When MnPd₆Rh₂ [C2/m] is calculated with r²SCAN (remark: not the ground state), the mean bond length at the Rh site for 12-fold coordination is 2.733 angstrom.

When Co₄Rh₄Ru [Cm] is calculated with PBEsol, the mean bond length at the Rh site for 12-fold coordination is 2.587 angstrom and the mean bond length at the Co site for 12-fold coordination is 2.572 angstrom.

When Au₄IrRhZn₁₀ [Cmmm] is calculated with PBEsol, the mean bond length at the Rh site for 12-fold coordination is 2.698 angstrom.